Calculated properties

| Crystal | System | Functional | Remark | Result |
|---|---|---|---|---|
| SiO₂/Si(001) graded interface with Al substituted for Si | areal density 1.69 × 10¹⁴ cm⁻² | r2SCAN | includes band bending; an idealized interface; this method failed its lab check | dopant-induced potential step at the SiO₂/Si interface (positive when SiO₂ bands rise relative to Si) 0.63 eV |
| interstitial Cu at the SiO₂/4H-SiC(0001) interface | areal density 1.74 × 10¹⁴ cm⁻² | r2SCAN | includes band bending; an idealized interface; this method failed its lab check | upward shift of the SiO₂ band edges relative to those of SiC caused by the dopant -0.23 eV |
| H as an interstitial at the interface of SiO2 on Si(111), graded model | 1.95×10¹⁴ per cm² | HSE06 | another sort of site lies lower; includes band bending; an idealized interface; this method failed its lab check | dopant-induced potential step at the SiO₂/Si interface (positive when SiO₂ bands rise relative to Si) -0.53 eV |
| SiO₂/Si(110) graded interface with B substituted for Si | areal density 1.59 × 10¹⁴ cm⁻² | r2SCAN | a nearly equal site gives another shift; includes band bending; an idealized interface; this method failed its lab check | dopant-induced potential step at the SiO₂/Si interface (positive when SiO₂ bands rise relative to Si) 0.42 eV |
| Na as an interstitial at the interface of SiO2 on Si(001), rough model | 0.42×10¹⁴ per cm² | r2SCAN | includes band bending; an idealized interface; this method failed its lab check | dopant-induced potential step at the SiO₂/Si interface (positive when SiO₂ bands rise relative to Si) -0.65 eV |
| interstitial F at the GeO₂/Ge(111) interface | areal density 1.79 × 10¹⁴ cm⁻² | HSE06 | another sort of site lies lower; a nearly equal site gives another shift; includes band bending; an idealized interface; this method failed its lab check | dopant-induced potential step at the GeO₂/Ge interface (positive when GeO₂ bands rise relative to Ge) 0.47 eV |
| P segregated at the SiO₂/Si(001) interface on the Si site, roughened interface model | areal density 1.69 × 10¹⁴ cm⁻² | r2SCAN | another sort of site lies lower; a nearly equal site gives another shift; includes band bending; an idealized interface; this method failed its lab check | dopant-induced potential step at the SiO₂/Si interface (positive when SiO₂ bands rise relative to Si) -0.66 eV |
| substitutional La on the Ge or Si site at the SiO₂/Si₀.₅Ge₀.₅(001) heterointerface | areal density 0.81 × 10¹⁴ cm⁻² | r2SCAN | includes band bending; an idealized interface; this method failed its lab check | upward shift of the SiO₂ band edges relative to those of Si₀.₅Ge₀.₅ caused by the dopant -0.38 eV |